First-principles data

HfTiCN in Pm, point defect Cl_C (site 3 of 4), dopant: Cl, 12.5% by DFT (r2SCAN) => electronic DOS in a window of about ±0.4 eV centered on the Fermi energy 0.316 states/eV per atom
Ru2GeSi in P21 by DFT (LDA) (remark: doubtful: it includes the strain energy of another functional's geometry) => heat of formation -0.45 eV per atom
NiB (001) in Cmcm, d_slab = 8.9 Å by DFT (PBEsol) => electronic DOS in a window of about ±0.2 eV centered on the Fermi energy 0.286 states/eV per atom
Zn2SrSb2 (11-20) in P-3m1, d_slab = 6.7 Å by DFT (PBEsol) => electron affinity (EA) 3.34 eV
BiLaSr (100) in I4/mmm, d_slab = 9.8 Å by DFT (PBE) => average nearest-neighbour interatomic distance 3.363 Å, film thickness measured between the outermost atomic centers 7.534 Å, smallest interatomic separation 3.217 Å
PtSnS4 in P2/m, neutral point defect S_Pt, -2.25% biaxial strain in the (001) plane ({10-10} of the parent hexagonal lattice), 24-atom supercell, relative to the pure elements by rev-vdW-DF2 => E_form 2.10 eV
Heusler TiAlRu2 in Fm-3m by PET-OMAD-S (machine-learned potential) => volume 13.6 Å^3/atom
Ti3CN2 (001) in Immm, d_slab = 4.5 Å by PET-OMAD-S (machine-learned potential) => surface energy 3.08 J/m^2